First-principles data

SCAN gives Ca3Hf3Si2C2 (P-4m2) (remark: doubtful: it includes the strain energy of another functional's geometry) an energy of formation of -0.22 eV/atom. DFT (LDA) predicts that Co$_{8}$GeN (P$\bar{4}$2m, tetragonal) (remark: doubtful: it includes the strain energy of another functional's geometry) has an energy of formation of 0.28 eV/atom. PBE+D3(BJ) predicts that HfPt2Se6 (C2/m) has an energy of formation of -0.64 eV/atom. LAK gives MgRhGe$_{3}$ (I4mm, tetragonal) (remark: doubtful: it includes the strain energy of another functional's geometry) an energy of formation of -0.07 eV/atom. PBE+D3(BJ) gives TiSn2S4Se2 (P3m1) an energy of formation of -0.73 eV/atom. r2SCAN+rVV10 predicts that TiWS$_{3}$Se (P3m1, trigonal) (remark: doubtful: it includes the strain energy of another functional's geometry) has an energy of formation of -1.08 eV/atom. DFT (PBEsol) gives HZO (I4$_{1}$/a, tetragonal) an energy of formation of -3.59 eV/atom. MACE-MPA-0 (machine-learned potential) predicts that MgLu$_{2}$Ga (Fm$\bar{3}$m, cubic) has an energy of formation of -0.30 eV/atom. optB88-vdW gives InCuS (Pma2, orthorhombic) (remark: doubtful: it includes the strain energy of another functional's geometry) an energy of formation of -0.21 eV/atom. PET-OMat-S (machine-learned potential) predicts that In2Ga2N3As (R3m) has an energy of formation of -0.04 eV/atom. DFT (PBEsol) predicts that a two-dimensional structure of WZrS$_{4}$ has an energy of formation of -1.01 eV/atom. PET-MAD-S 1.6+D3(BJ) (machine-learned potential) gives Ru$_{4}$Ge$_{3}$Si (R3, rhombohedral) an energy of formation of -0.39 eV/atom. DFT (PBE) predicts that Hf$_{3}$RuNi$_{2}$Ge$_{3}$ (Amm2, orthorhombic) has an energy of formation of -0.69 eV/atom. PET-MAD-S 1.6 (machine-learned potential) predicts that Be$_{3}$GaPBi$_{2}$ (P$\bar{6}$m2, hexagonal) has an energy of formation of 0.23 eV/atom. DFT (PBEsol) predicts that Ba$_{2}$HfZrO$_{6}$ (Fm$\bar{3}$m, cubic) has an energy of formation of -3.41 eV/atom. rSCAN predicts that trigonal GaVC2 (P3m1) (remark: doubtful: it includes the strain energy of another functional's geometry) has an energy of formation of 0.36 eV/atom. DFT (r2SCAN) gives HfGe2SiO8 (C2/m) an energy of formation of -2.48 eV/atom. PBE+rVV10L gives LiCa$_{2}$InO$_{4}$ (P4/mmm, tetragonal) (remark: doubtful: it includes the strain energy of another functional's geometry) an energy of formation of -2.03 eV/atom. DFT (PBE) predicts that silver arsenide (P6$_{3}$/mmc, hexagonal) has an energy of formation of 0.12 eV/atom. PW91 predicts that K$_{4}$BiNbCl$_{12}$ (R$\bar{3}$m, rhombohedral) (remark: doubtful: it includes the strain energy of another functional's geometry) has an energy of formation of -1.59 eV/atom. DFT (PBE) predicts that HoMn4In4Sn2 (I-42m) has an energy of formation of 0.00 eV/atom. MACE-MPA-0 (machine-learned potential) gives WReS$_{3}$Se (P3m1, trigonal) (remark: doubtful: it includes the strain energy of another functional's geometry) an energy of formation of -0.47 eV/atom. DFT (PBEsol) predicts that InAlSb$_{2}$ (P3m1, trigonal) has an energy of formation of -0.08 eV/atom. DFT (r2SCAN) gives K$_{2}$PbCuCl$_{6}$ (Fm$\bar{3}$m, cubic) an energy of formation of -1.47 eV/atom.